When AlAs2In2Sb [Imm2] is calculated with PET-OMat-S (machine-learned potential), the Debye temperature from elastic constants is 246.9 K.

When HgSe2Zn [P3m1] (ordered P3m1 structure with 38% unlike-atom pairs) is calculated with Stillinger-Weber (force field), the Debye temperature from elastic constants is 205.5 K.

When Ge4Si3Sn3 [Cm] is calculated with PET-MAD-S 1.6 (machine-learned potential), the Debye temperature from elastic constants is 303.1 K.

When HfZr2O6 [C2] is calculated with PBEsol, the Debye temperature from elastic constants is 195.5 K.

We ran PBEsol+D3(BJ) on AlInN2 [P3m1] and found that its Debye temperature from elastic constants is 519.9 K.

We ran PBE on CuAu-type GaInP2 and found that its Debye temperature from elastic constants is 346.0 K.

We ran PBEsol on rokühnite (Cl2FeH4O2) and found that its Debye temperature from elastic constants is 273.5 K.

When Ge3N8SiSn2 [Pm] is calculated with PET-OMat-S (machine-learned potential), the Debye temperature from elastic constants is 475.5 K.